First-principles data

| Compound | Case | Method | Remark | E_slab+ads − E_slab − E_ads,free [eV] |
|---|---|---|---|---|
| Ta(NMe2)5 adsorbed on chlorinated rutile TiO2(110), with 2.6 terminal Cl and 2.6 bridging Cl per nm² | adsorbed as the whole molecule, 0.87 per square nanometre | r2SCAN+rVV10 | not checked against measurements; the gap nearly closes, so it's sensitive to the cell and method; depends on the slab's thickness | -1.41 |